First-principles data

wurtzite AlN with B on 8.33% of the cation sites, with the dopants confined to every second basal plane, stress-free, Al44B4N48 cell, uniform polarization reversal through the layered hexagonal structure
functional: r²SCAN+rVV10
spontaneous polarization (half the charge switched along c): 139.2 μC/cm²
mean travel of the anions relative to the cations: 1.164 Å
effective charge of an anion over its travel: -2.97 e

B-doped wurtzite AlN with B on 16.7% of cation sites, -3% biaxially strained (0001) film, disorder represented by a single Al$_{40}$B$_8$N$_{48}$ SQS, concerted polarization flip through the flat-layered hexagonal structure
functional: r²SCAN+rVV10
spontaneous polarization (half the charge switched along c): 156.3 μC/cm²
mean travel of the anions relative to the cations: 1.233 Å
effective charge of an anion over its travel: -2.90 e

B-doped wurtzite Al$_{0.67}$Sc$_{0.33}$N with B on 16.7% of cation sites, +2% biaxially strained (0001) film, disorder represented by a single Al$_{24}$Sc$_{16}$B$_8$N$_{48}$ SQS, concerted polarization flip through the flat-layered hexagonal structure
functional: r2SCAN meta-GGA
spontaneous polarization (half the charge switched along c): 89.8 μC/cm²

Sc-doped wurtzite GaN with Sc on 8.33% of cation sites, 0% biaxially strained (0001) film, disorder represented by a single Ga$_{44}$Sc$_4$N$_{48}$ SQS, concerted polarization flip through the flat-layered hexagonal structure
functional: r2SCAN meta-GGA
spontaneous polarization (half the charge switched along c): 129.8 μC/cm²